First-principles data

## solid Er(iPr-guan)3, molecular crystal, SG P-1, 2 f.u./primitive cell
rev-vdW-DF2 results
average erbium–nitrogen bond length: 2.357 angstrom
shortest H···H contact between neighboring molecules: 2.19 angstrom
shortest intermolecular C···H distance: 2.77 angstrom
shortest C···C contact between neighboring molecules: 3.50 angstrom